Simulation summary

crystal; symmetry; system; functional; remark; magnetization M [Bohr magnetons per atom]; measured
Sr3RuO6; C2/m; -1.5% axial strain in the [100] direction; HSE06; -; 0.20; -
FePd7; Fm-3m; +2.25% biaxial strain in the (110) plane, other dimensions held; r2SCAN; -; 0.75; -
Mn2FeF9; C2/c; -; PBE+U; -; 1.08; -
Ru4Ir3RhCo2; C2; -; PBEsol; -; 0.10; -
HfMnAuRh; F-43m; -; WC; -; 1.09; -
VPtSSe3; P3m1; constrained to the TaPtSSe3 lattice; r2SCAN+D3(BJ); -; 0.17; -
ScFe4Ga; F-43m; noncollinear tetrahedral spin configuration; HSE06; -; 0.00; -
Fe6GaSn; P-6m2; -; revTPSS; -; 1.72; -
Mn4S3Se; P3m1; -; r2SCAN; -; 2.50; -
Cs2VF2I4; I4/mmm; -; HSE06; -; 0.11; -
U2RhMg8; P4/mmm; -; LDA; -; 0.63; -
Nb2CrMn3Ni6; C2/m; -; LDA; doubtful; 0.35; -
TaCoNiGa; P-42m; -; PBEsol; -; 0.18; -
Ir2Co2PdAl5; C2/m; -; MS1; -; 0.20; -
Be5Fe; F-43m; -; HSE12s; -; 0.42; -
Co6N; P-31m; spins alternating (0001) planes; r2SCAN; -; 0.00; -
MoPt2Co; Cmcm; -; MN15-L; -; 0.42; -
FeGaAl; Pmmm; -; PBEsol; -; 0.00; -
full-Heusler Mn2VAl; -; -; LDA; -; 0.47; saturation moment per atom = 0.485 μB (L21, 5 K)
Na2InNiF8; P2/m; -; MS1; -; 0.08; -
Fe3Pt2Pd3; P-4m2; -; LDA; -; 1.32; -
γ-dinickel orthosilicate; -; -1% axial strain in the [111] direction; WC; -; 0.57; -
WV2S2Se4; P3m1; -; HSE06+D3(BJ); -; 0.22; -
V3Mn2ReCo3Pt3; P-1; under biaxial strain of +1.5% in the (100) plane; LDA; doubtful; 0.27; -